Computed values

1. Th2AlAs (Pmmn), no spin: r2SCAN density ρ 8.64 g cm⁻³, E_coh 5.55 eV per atom, N(E_F) 0.62 per eV per atom